Calculated properties

At the SOGGA level, Hf2Se3Te (space group P3m1) (-0.75% uniaxial strain along [1-100]) shows an electronic density of states near the Fermi level (within about 0.2 eV) of 0.198 states/eV per atom.
At the LDA (VWN) level, In3N2 (space group R-3m) shows an electronic density of states near the Fermi level (within about 0.2 eV) of 0.142 states/eV per atom.
According to vdW-DF-cx, Sn2Pb3Si3 (space group Cmm2) (-1% biaxial strain in the (001) plane) has an electronic density of states near the Fermi level (within about 0.2 eV) of 0.193 states/eV per atom, an E_strained − E_unstrained of 1.140 meV atom⁻¹ and a mean in-plane stress (negative in compression) of -0.563 GPa.
According to rVV10, AgGaSSe (space group R3m) has an electronic density of states near the Fermi level (within about 0.2 eV) of 0.569 states/eV per atom.
According to PBEsol, SrRuRhP2 (space group I-4m2) has an electronic density of states near the Fermi level (within about 0.2 eV) of 0.361 states/eV per atom, a Hill shear modulus of 50.92 GPa, a VRH Young's modulus of 129.9 GPa, a c11 of 242.5 GPa, a c12 of 101.4 GPa and a c13 of 51.55 GPa.
According to OFR2, ZnZr3N4 (space group I4/mmm) has an electronic density of states near the Fermi level (within about 0.2 eV) of 0.239 states/eV per atom.
According to PBEsol, ordered Mo2Sn0.5Ge0.5C (space group P-6m2) (keeping the Mo4AlGeC2 lattice) has an electronic density of states near the Fermi level (within about 0.2 eV) of 0.560 states/eV per atom.
According to HSE06, ZrGe (space group P6_3/mmc) has an electronic density of states near the Fermi level (within about 0.2 eV) of 0.120 states/eV per atom.
At the PBEsol level, Ga2Al2N3Sb (space group Cmm2) shows an electronic density of states near the Fermi level (within about 0.2 eV) of 0.328 states/eV per atom.
According to r2SCAN, VB (space group I41/amd) has an electronic density of states near the Fermi level (within about 0.2 eV) of 0.320 states/eV per atom.
According to rSCAN, TaV4CN4 (space group P3m1) has an electronic density of states near the Fermi level (within about 0.2 eV) of 0.402 states/eV per atom.
At the r2SCAN+SOC level, Ga2NSb (space group Pmc2_1) (+2.4% [100] uniaxial strain) shows an electronic density of states near the Fermi level (within about 0.2 eV) of 0.142 states/eV per atom.
At the WC level, MgMoRu2 (space group P4/mmm) shows an electronic density of states near the Fermi level (within about 0.2 eV) of 0.519 states/eV per atom and an avg. Fermi velocity vF of 3.779 10⁵ m/s.
At the LDA (VWN) level, ordered ZrSSe0.5Te0.5 (space group P3m1) ((0001) in-plane biaxial strain of +1%) shows an electronic density of states near the Fermi level (within about 0.2 eV) of 0.260 states/eV per atom.
At the HSE06 level, AuAg3In2 (space group Amm2) shows an electronic density of states near the Fermi level (within about 0.2 eV) of 0.271 states/eV per atom.
At the HSE12s level, HfMoS3Te (space group P3m1) shows an electronic density of states near the Fermi level (within about 0.2 eV) of 0.372 states/eV per atom.
According to BEEF-vdW, TiRh3 (space group Pm-3m) has an electronic density of states near the Fermi level (within about 0.2 eV) of 0.966 states/eV per atom and an avg. Fermi velocity vF of 3.927 10⁵ m/s.
At the r2SCAN level, Gd3ScO (space group Pm-3m) ((001) in-plane biaxial strain of +2.4%) (remark: not the ground state) shows an electronic density of states near the Fermi level (within about 0.2 eV) of 0.765 states/eV per atom, a spin polarisation near the Fermi level of 19.86 %, a maximum local spin moment of 7.294 μ_B, an E_strained − E_unstrained of 7.857 meV atom⁻¹ and a mean in-plane stress (negative in compression) of 2.153 GPa.
At the r2SCAN level, Sc3N2 (space group P-3m1) ((0001) in-plane biaxial strain of +1.5%) shows an electronic density of states near the Fermi level (within about 0.2 eV) of 0.328 states/eV per atom, an E_strained − E_unstrained of 7.106 meV atom⁻¹ and a mean in-plane stress (negative in compression) of 5.224 GPa.
According to PBEsol, ordered PbSi1.5Ge2.5 (space group R3m) (keeping the Sn2Si3Ge5 lattice) has an electronic density of states near the Fermi level (within about 0.2 eV) of 0.158 states/eV per atom.
At the r2SCAN level, NiCuTe (space group F-43m) (-3% (001) biaxial strain, out-of-plane dimension fixed) shows an electronic density of states near the Fermi level (within about 0.2 eV) of 0.460 states/eV per atom, an avg. Fermi velocity vF of 6.601 10⁵ m/s, an E_strained − E_unstrained of 24.63 meV atom⁻¹ and a mean in-plane stress (negative in compression) of -8.557 GPa.
At the LDA level, Zr2Nb2VN5 (space group P3m1) (on the lattice of Ta2Nb2VN5) shows an electronic density of states near the Fermi level (within about 0.2 eV) of 0.341 states/eV per atom.
According to PBEsol, ordered Y3Sn0.5Ge0.5C (space group Fm-3m) has an electronic density of states near the Fermi level (within about 0.2 eV) of 0.407 states/eV per atom.
According to OFR2, HfW3 (space group P4/mmm) has an electronic density of states near the Fermi level (within about 0.2 eV) of 0.819 states/eV per atom and an avg. Fermi velocity vF of 5.714 10⁵ m/s.